[DFT-r2SCAN] indium (No. 63): partial DOS of In 5s states at E_F per eV and In atom = 0.11, partial DOS of In 5p states at E_F per eV and In atom = 0.32
[DFT-r2SCAN] La2Au5Al5 (No. 47): partial DOS of La 5d states at E_F per eV and La atom = 0.57, partial DOS of La 4f states at E_F per eV and La atom = 0.092, partial DOS of Au 5d states at E_F per eV and Au atom = 0.068, partial DOS of Al 3p states at E_F per eV and Al atom = 0.27
[DFT-r2SCAN] CaIn3Ga (No. 12): partial DOS of Ca 3d states at E_F per eV and Ca atom = 0.30, partial DOS of In 5s states at E_F per eV and In atom = 0.085, partial DOS of In 5p states at E_F per eV and In atom = 0.29, partial DOS of Ga 4s states at E_F per eV and Ga atom = 0.080, partial DOS of Ga 4p states at E_F per eV and Ga atom = 0.28
[r2SCAN+U] Ac2CuRuO6 (I4/m): partial DOS of Cu 3d states at E_F per eV and Cu atom = 0.15, partial DOS of Ac 6d states at E_F per eV and Ac atom = 0.002, partial DOS of Ac 5f states at E_F per eV and Ac atom = 0.002, partial DOS of Ru 4d states at E_F per eV and Ru atom = 0.16, partial DOS of O 2p states at E_F per eV and O atom = 0.020
[DFT-r2SCAN] Zr6AsSe2 (No. 58): partial DOS of Zr 4d states at E_F per eV and Zr atom = 0.95, partial DOS of As 4s states at E_F per eV and As atom = 0.007, partial DOS of As 4p states at E_F per eV and As atom = 0.049, partial DOS of Se 4p states at E_F per eV and Se atom = 0.079
[DFT-r2SCAN] Y3Ru2Sn3 (No. 12): partial DOS of Y 4d states at E_F per eV and Y atom = 0.32, partial DOS of Ru 4d states at E_F per eV and Ru atom = 0.71, partial DOS of Sn 5s states at E_F per eV and Sn atom = 0.051, partial DOS of Sn 5p states at E_F per eV and Sn atom = 0.36
[DFT-r2SCAN] Rh2PtIn (No. 139): partial DOS of Rh 4d states at E_F per eV and Rh atom = 1.27, partial DOS of Pt 5d states at E_F per eV and Pt atom = 0.94, partial DOS of In 5s states at E_F per eV and In atom = 0.063, partial DOS of In 5p states at E_F per eV and In atom = 0.15
[DFT-r2SCAN] CoNiAl2 (P4/mmm): partial DOS of Co 3d states at E_F per eV and Co atom = 0.40, partial DOS of Ni 3d states at E_F per eV and Ni atom = 0.40, partial DOS of Al 3p states at E_F per eV and Al atom = 0.18
[DFT-r2SCAN] YHfRh2 (P4/mmm): partial DOS of Y 4d states at E_F per eV and Y atom = 0.57, partial DOS of Hf 5d states at E_F per eV and Hf atom = 0.58, partial DOS of Rh 4d states at E_F per eV and Rh atom = 0.52
[DFT-r2SCAN] SrCaAu2 (Amm2): partial DOS of Sr 4d states at E_F per eV and Sr atom = 0.77, partial DOS of Ca 3d states at E_F per eV and Ca atom = 0.56, partial DOS of Au 5d states at E_F per eV and Au atom = 0.046
[DFT-r2SCAN] La2TiPd3Ge4 (No. 115): partial DOS of La 5d states at E_F per eV and La atom = 0.48, partial DOS of La 4f states at E_F per eV and La atom = 0.073, partial DOS of Ti 3d states at E_F per eV and Ti atom = 1.24, partial DOS of Pd 4d states at E_F per eV and Pd atom = 0.24, partial DOS of Ge 4s states at E_F per eV and Ge atom = 0.031, partial DOS of Ge 4p states at E_F per eV and Ge atom = 0.32
[DFT-r2SCAN] Cr3CP (Cmcm): partial DOS of Cr 3d states at E_F per eV and Cr atom = 0.33, partial DOS of C 2p states at E_F per eV and C atom = 0.053, partial DOS of P 3p states at E_F per eV and P atom = 0.054
[r2SCAN+rVV10] SrAuBi (No. 194): partial DOS of Sr 4d states at E_F per eV and Sr atom = 0.022, partial DOS of Au 5d states at E_F per eV and Au atom = 0.012, partial DOS of Bi 6s states at E_F per eV and Bi atom = 0.005, partial DOS of Bi 6p states at E_F per eV and Bi atom = 0.047
[DFT-r2SCAN] terbium disulfide (No. 129): partial DOS of Tb 5d states at E_F per eV and Tb atom = 0.026, partial DOS of S 3p states at E_F per eV and S atom = 0.17
[DFT-r2SCAN] ScMgZrCu (No. 99): partial DOS of Sc 3d states at E_F per eV and Sc atom = 1.05, partial DOS of Zr 4d states at E_F per eV and Zr atom = 1.68, partial DOS of Cu 3d states at E_F per eV and Cu atom = 0.086
[DFT-r2SCAN] SrPt2Al (No. 166): partial DOS of Sr 4d states at E_F per eV and Sr atom = 0.32, partial DOS of Pt 5d states at E_F per eV and Pt atom = 0.20, partial DOS of Al 3p states at E_F per eV and Al atom = 0.49